Computed values

NaPbLaSn(P2S6)2 in P1 by DFT-HSE06 → calculated band gap 3.05 eV